With PBEsol on r2SCAN geometries, we obtain for dissolved Ag in Ta (Im-3m) (remark: the same calculation in r2SCAN missed its lab check) an equilibrium Ea for interstitial diffusion, from the ground-state site of 4.89 eV.
With optB86b-vdW on r2SCAN geometries, we obtain for Mo impurity in hexagonal titanium silicide Ti5Si3 (P63/mcm, hexagonal) (rich limits from the elemental reference phases or the onset of spontaneous vacancy formation, neglecting secondary compound phases) (remark: not checked against measurements; a lower, disordered structure isn't counted; this route is in doubt) an equilibrium activation energy for diffusion by the interstitial mechanism, relative to its most stable site (Ti-rich limit) of 2.75 eV and an equilibrium activation energy for diffusion by the interstitial mechanism, relative to its most stable site (Si-rich limit) of 3.99 eV.